Q: What does LAK on r²SCAN geometries give for an In atom (with a share of the trapped electrons; neighbours O at 2.08, 2.19, 2.27 and 2.47 Å; nearest metal In at 2.82 Å; 1.87 Å from the defect) at an O vacancy (charge 0; the missing O was bonded to 3 In and 1 Ga; nearest metals In at 1.9 Å, In at 2.0 Å, In at 2.5 Å, Ga at 2.5 Å and Ga at 2.9 Å) in InGaZnO₄ in the amorphous phase (remark: such values missed their lab check, which had only other elements; a learned potential made the glass)?
A: The C_Q(¹¹⁵In) is -330 MHz and the electric field gradient asymmetry parameter is 0.50.